r2SCAN predicts that Cu3As (I-43d) has a ħω_p (intraband, unscreened) of 2.19 eV, a lowest plasmon frequency of 17.38 eV, a −ε1/ε2 at 633 nm of 0.12, a solar absorptance of an opaque sample of 43 %, a luminous transmittance of a 10 nm thick film of 26 % and a ⟨ε2^inter⟩ (800–2500 nm) of 42.
r2SCAN+U shifted to the HSE06 gap predicts that NaMn2Mo2O10H3 (C2/m) has a direct optical absorption onset E_onset at 1 μm⁻¹ of 3.51 eV, a calculated energy difference ΔE (absorption onset minus band gap) of 0.02 eV, a direct optical absorption onset E_onset at 10 μm⁻¹ of 3.77 eV, a direct-transition absorption coefficient α(589 nm) of 0.00 per μm and a theoretical maximum power conversion efficiency of a 0.5 μm thick solar cell from direct absorption of 1.2 %.
r2SCAN+rVV10 gives SrSb2F12 (C2) a Sb 5s PDOS per atom integrated over occupied states of 0.6, a VBM-referenced center of mass of the occupied Sb 5s partial DOS of -6.67 eV, a Sb 5p PDOS per atom integrated over occupied states of 0.8, a VBM-referenced center of mass of the occupied Sb 5p partial DOS of -3.49 eV, a F 2p PDOS per atom integrated over occupied states of 5.6 and a VBM-referenced center of mass of the occupied F 2p partial DOS of -1.47 eV.
r2SCAN shifted to the HSE06 gap predicts that orthorhombic PdLiNaSe2 (Cmc21) has a calculated energy difference ΔE (absorption onset minus band gap) of 0.59 eV, a direct optical absorption onset E_onset at 10 μm⁻¹ of 2.22 eV, a direct-transition absorption coefficient α(589 nm) of 3.3 per μm and a theoretical maximum power conversion efficiency of a 0.5 μm thick solar cell from direct absorption of 13.7 %.
r2SCAN gives monoclinic RhLa2SrO6 (P21/c) an elastic stiffness C11 of 201 GPa, an elastic stiffness C12 of 145 GPa, an elastic stiffness C13 of 87.7 GPa, an elastic stiffness C22 of 221 GPa, an elastic stiffness C23 of 90.5 GPa and an elastic stiffness C33 of 188 GPa.
r2SCAN+rVV10 shifted to the HSE06 gap gives orthorhombic vanadium pentoxide (Pnma) a direct optical absorption onset E_onset at 1 μm⁻¹ of 4.36 eV, a calculated energy difference ΔE (absorption onset minus band gap) of 0.29 eV, a direct optical absorption onset E_onset at 10 μm⁻¹ of 4.49 eV, a direct-transition absorption coefficient α(589 nm) of 0.00 per μm and a theoretical maximum power conversion efficiency of a 0.5 μm thick solar cell from direct absorption of 0.0 %.
r2SCAN predicts that monoclinic Ir2La4S (C2/m) has a shear modulus G of 17.7 GPa, an E-modulus of 46.8 GPa, a Poisson's ratio σ of 0.33, a mass per unit volume of 7.51 g/cc, a K of 43.2 GPa and a universal elastic anisotropy index of 0.34.
r2SCAN+rVV10 shifted to the HSE06 gap predicts that RbGeBr3 (R3m) has a calculated energy difference ΔE (absorption onset minus band gap) of 0.11 eV, a direct optical absorption onset E_onset at 10 μm⁻¹ of 2.28 eV, a direct-transition absorption coefficient α(589 nm) of 7.8 per μm and a theoretical maximum power conversion efficiency of a 0.5 μm thick solar cell from direct absorption of 30.2 %.
r2SCAN predicts that tetragonal PaBiO4 (I41/amd) has an enthalpy of formation of -2.83 eV atom⁻¹.
r2SCAN+rVV10 shifted to the HSE06 gap gives In2P2S6 (Pc) a RI (long-wavelength limit) of 2.70, an optical dielectric constant of 7.27, a refractive index n (λ = 589 nm) of 2.78, an optical anisotropy Δn in the long-wavelength limit of 0.189, an optical anisotropy Δn (589 nm) of 0.333 and a direct optical absorption onset E_onset at 1 μm⁻¹ of 1.43 eV.
r2SCAN gives orthorhombic vanadium antimonide (Pnma) an energy above the convex hull of 10 meV per atom, a cohesion energy of 3.87 eV atom⁻¹, a mass per unit volume of 6.95 g/cc and a heat of formation with spin-orbit effects included of -0.264 eV atom⁻¹.
r2SCAN+rVV10 gives BaSmCuTeSe2 (Cmcm) an a-axis hole effective mass of 0.24 m₀, a hole effective mass along the c axis of 0.87 m₀ and a hole effective mass along [010] of 2.2 m₀.